According to r²SCAN+rVV10, the CaCd2Sb2 (01-11)/magnesium oxide (100) interface, lattice match 2 has a separation work of 0.207 J/m2, a closest atomic contact across the interface of 3.21 Å and a dipole-induced potential shift at the interface of 0.271 eV.